Crystal & System & Functional & Remark & Core-level C 1s binding-energy shift (relative to C bonded to H and 2 C in gaseous SiPh(OMe)3, 1.39 and 1.39 Å from its heavy neighbours) [eV] \\
\hline
dehydrated a-SiO$_2$ surface carrying free OH groups (1.4 per nm²) alongside strained, exposed Si atoms & C atom (in C8H11O2Si; bonded to H and 2 C; one of 5 alike) of reacted SiPh(OMe)3 (split into C8H11O2Si (on O) and CH3O (on Si)), surface coverage 0.69 nm⁻² & HSE06 ΔSCF on r2SCAN+rVV10 geometries & not checked against measurements; one small patch, and a learned potential made the glass; the surface is metastable, as it has a lower form; other products may be lower & -0.60 \\